Simulation summary

cubic In2O3, mercury incorporated on the indium sublattice, charge 0, spin 1/2, on the In site with 6 O at a mean 2.19 Å, about C2 symmetry, nucleus: In with 6 O at 2.16 to 2.19 Å, 2.19 Å from the atom with the most spin, mean of 2 alike / DD-PBE0 on HSE06 geometries / NQCC of ¹¹⁵In: 159 MHz / Voronoi spin population of the atom: 0.000 electrons